Within LDA+U, cubic CaVO3 in Pm-3m is found to have an electronic DOS in a window of about ±0.2 eV centered on the Fermi energy of 0.255 states/eV per atom, a spin polarisation of the electronic states near the Fermi level of 99.95 % and a max. atomic spin moment m_s of 1.036 Bohr magnetons.